First-principles data

DFT (r2SCAN) predicts that monoclinic Zr6Sb2N (C2/m, No. 12) (remark: metallic, and in good metals electrons carry most of the heat) has a K/G of 2.15, a speed of longitudinal sound waves of 5.35 km/s, a transverse wave speed c_T of 2.86 km/s, an average acoustic velocity of 3.20 km/s, a Debye temperature (Θ_D) of 349 K and a glass limit of κ_lat of 0.83 W/(m·K). DFT (r2SCAN) gives monoclinic Y6AuSe3S2 (C2/m, No. 12) (remark: metallic, and in good metals electrons carry most of the heat) a K/G of 1.69, a speed of longitudinal sound waves of 4.77 km/s, a transverse wave speed c_T of 2.74 km/s, an average acoustic velocity of 3.05 km/s, a Debye temperature (Θ_D) of 317 K and a glass limit of κ_lat of 0.70 W/(m·K). DFT (r2SCAN) gives monoclinic Fe2Ni2PdPt2 (C2/m, No. 12) (remark: metallic, and in good metals electrons carry most of the heat) a K/G of 3.16, a speed of longitudinal sound waves of 4.75 km/s, a transverse wave speed c_T of 2.24 km/s, an average acoustic velocity of 2.52 km/s, a Debye temperature (Θ_D) of 318 K and a glass limit of κ_lat of 0.92 W/(m·K). DFT (r2SCAN) predicts that monoclinic Ba3Ni2Zn4 (C2/m, No. 12) (remark: metallic, and in good metals electrons carry most of the heat) has a K/G of 3.24, a speed of longitudinal sound waves of 2.98 km/s, a transverse wave speed c_T of 1.39 km/s, an average acoustic velocity of 1.57 km/s, a Debye temperature (Θ_D) of 159 K and a glass limit of κ_lat of 0.37 W/(m·K).